Crystal  Case  Method  Remark  Result
tungsten on the gallium site with added hydrogen near the interface of a-SiO$_{2}$ on a-InGaZnO$_{4}$  6.1 Å into the amorphous InGaZnO4 from interface 1  HISS  one site in one model; includes a wider rearrangement of the stack; an unsure charge correction; the passivant doesn't stay bonded at the defect; not checked against measurements  passivation reaction energy referenced to H$_{2}$ molecules, with the Fermi level at mid-gap of amorphous InGaZnO$_{4}$ (negative = exothermic) -1.62 eV
Hf on Ga's site with added H near the interface of amorphous Al2O3 on amorphous InGaZnO4  3.8 Å into the amorphous InGaZnO4 from interface 1  HISS  one site in one model; includes a wider rearrangement of the stack; not checked against measurements  passivation reaction energy referenced to H$_{2}$ molecules, with the Fermi level at mid-gap of amorphous InGaZnO$_{4}$ (negative = exothermic) -2.37 eV
substitutional Sn at the In site with added H near the interface between amorphous Al$_{2}$O$_{3}$ and bixbyite In$_{2}$O$_{3}$(001)  3.7 Å into the bixbyite In2O3 from interface 1  HSE  one site in one model; not checked against measurements  reaction energy of defect passivation against H$_{2}$ molecules, with E$_{F}$ half the band gap below the conduction band edge of bixbyite-structured In$_{2}$O$_{3}$ (negative for an exothermic reaction) -1.00 eV